DFT results

r²SCAN+rVV10 with HSE06 band edges run on Ti3AlN(111) (Pm-3m) deposited on MgTiO3(0001) (R-3) (remark: this method failed a lab check: a barrier's change between two metals on one substrate) finished: Schottky barrier height for electrons = 0.558 eV, Schottky barrier height for holes = 4.71 eV
HSE06+SOC run on InP/In0.625Ga0.375As heterojunction, pseudomorphic on InAs0.125P0.875(110) finished: conduction band offset (second layer relative to the first layer) = -0.347 eV, valence band offset (first layer relative to the second layer) = -0.452 eV, computed band gap of the first layer = 1.33 eV, computed band gap of the second layer = 0.534 eV
r²SCAN with HSE06 band edges run on IrSi/InP(100) contact (remark: this method failed a lab check: a barrier's change between two contacts on one III–V crystal; this method failed a lab check: a barrier's change between two nitrides or other such compounds on Si or Ge) finished: Schottky barrier height for electrons = 0.298 eV, Schottky barrier height for holes = 1.04 eV
HSE06+SOC run on CdSe/CdS on CdS0.5Se0.5(001) finished: conduction band offset (second layer relative to the first layer) = 0.137 eV, valence band offset (first layer relative to the second layer) = 0.509 eV, computed band gap of the first layer = 1.35 eV, computed band gap of the second layer = 2.00 eV